Calculated properties

Within DFT (PBE), cubic Na<sub>3</sub>LiI<sub>4</sub> (Pm-3m, No. 221) (remark: doubtful: the cell and its end members may not have kept one structure) is found to have an alloy formation enthalpy from the Fm-3m parent compounds NaI and LiI of 16.80 meV/atom.